First-principles data

| formula | space group | system | method | remark | result | measured |
|---|---|---|---|---|---|---|
| Sr2PtH4 | I4/mmm | neutral H vacancy (1-fold site), 35-atom cell | r2SCAN | - | mean outward shift of the defect site's first shell of neighbours 0.013 Å; largest shift of a host atom 0.023 Å | - |
| Hf4Mn | I4/m | Ti substitutional on Hf (TiHf), 1 out of 20 | MACE-MPA-0 (machine-learned potential) | - | substitution energy -0.02 eV | - |
| Sr2Zn3Ga4Ge | P-4m2 | - | HSE06 | - | density of states within about 0.4 eV of the Fermi level 0.283 states/eV per atom | - |
| Mg2HfO4 | C2/m | (1 0 0) facet, 21.1 Å thick | HSE06 | - | electron affinity 1.78 eV | - |
| LaGe | Cmcm | (1 0 0) facet, 9.1 Å thick | PBEsol | - | surface energy 1.34 J/m² | - |
| FePt2Au | R-3m | - | r2SCAN+rVV10 | - | net magnetic moment 0.94 μB per atom | - |
| MgW4Ir5 | P4/mmm | Ta substitutional on W (TaW) (site 1 of 2), 1 out of 16 | r2SCAN | - | substitution energy -0.67 eV | - |
| Rb2MnI6 | Fm-3m | (1 1 1) facet, 12.8 Å thick | HISS | - | net magnetic moment 0.33 μB per atom | - |
| tetragonal SrHfO3 | I4/mcm | Sc substituting for Sr, 1 in 6 | BEEF-vdW | doubtful: the cell's symmetry or starting geometry may have kept it from a lower structure | calculated widest gap near the Fermi level 3.994 eV; calculated gap between filled and empty levels 0.149 eV | undoped SrHfO3 (cubic perovskite, Pm-3m): band gap = 6.1 eV |
| ordered Hf0.5Ti0.5N | P-3m1 | - | PBEsol | - | density of states within about 0.4 eV of the Fermi level 0.350 states/eV per atom | - |
| Ba5As2 | C2/c | Sr substituting for Ba (4-fold site), 10% Sr | vdW-DF3-opt2 | - | density of states within about 0.4 eV of the Fermi level 0.957 states/eV per atom | - |
| BaSb2B2O7 | R32 | - | PBEsol | - | elastic constant C33 98.08 GPa; elastic constant C44 15.16 GPa; Poisson's ratio (Hill average) 0.391; longitudinal speed of sound in a polycrystal 4.555 km/s; transverse speed of sound in a polycrystal 1.927 km/s; elastic Debye temperature 271.3 K | - |
| YScAsSe | R3m | neutral vacancy on the Se sublattice (VSe), pure-element reservoirs, 52-atom supercell | PBEsol | - | formation energy 4.41 eV | - |
| La5Sn2O12 | C2/m | - | mBEEF | - | density of states within about 0.4 eV of the Fermi level 0.859 states/eV per atom | - |
| CaFePN | P4/nmm | Na substituting for Ca, 1 in 8 | r2SCAN+SOC | - | density of states within about 0.4 eV of the Fermi level 0.307 states/eV per atom | - |
| CaTi2O4-type MgAl2O4 | - | Ni substitutional on Mg (NiMg), 1 out of 6 | r2SCAN | - | net spin moment of the cell 2 μB; largest spin moment on one atom 1.651 μB | - |
| B3Si | Imma | Pt substituting for B (site 2 of 4), 1 in 24 | GAM | doubtful: it includes the strain energy of another functional's geometry | substitution energy 4.11 eV | - |
| ScAlN2 | P4/nmm | (100) surface, 12.3 Å film | HSEsol | - | calculated band gap 1.77 eV | - |
| Sc6MoO12 | R-3 | Sn substitutional on Sc (SnSc), 1 out of 18 | r2SCAN+rVV10 | doubtful: it includes the strain energy of another functional's geometry | substitution energy 5.65 eV | - |
| Zn7S6Se | R3m | neutral Zn vacancy (site 2 of 7), 42-atom cell, from the pure elements | PET-OMat-S (machine-learned potential) | - | formation energy 3.63 eV | - |
| Ru2AuAl3 | P4/mmm | (1 1 0) facet, 8.7 Å thick | PBEsol | - | density of states within about 0.2 eV of the Fermi level 0.452 states/eV per atom | - |
| Sr2IrZn | R3m | (11-20) surface, 19.5 Å film | vdW-DF | doubtful: it includes the strain energy of another functional's geometry | surface energy 0.84 J/m² | - |
| Ba2Ca3Ag2 | C2/m | (0 0 1) facet, 8.8 Å thick | r2SCAN+SOC | - | work function 2.76 eV | - |
| wurtzite-stannite MgCu2SiSe4 | - | Rh substitutional on Si (RhSi), 1 out of 4 | r2SCAN | - | calculated widest gap near the Fermi level 0.657 eV; calculated gap between filled and empty levels 0.079 eV | - |